Simulation summary

crystal & space group & theory & calculated band gap [eV] \\
\hline
ZnNi$_4$La$_2$As$_3$ & P-4m2, tetragonal & r2SCAN meta-GGA & 0.00 \\